We ran DD-PBE0 on HSE06 geometries on Ti_In–Mg_In in c-diindium trioxide (charge +1, spin 1/2, on the In site with 6 O at a mean 2.18 Å and the In site with 6 O at a mean 2.19 Å, about C1 symmetry, nucleus: In with 5 O at 2.10 to 2.20 Å, 2.63 Å from the atom with the most spin) (remark: a lower, rearranged state exists) and found that its quadrupole coupling eQVzz/h of ¹¹⁵In is 170 MHz and its net spin on the atom (in its Voronoi cell) is -0.001 electrons.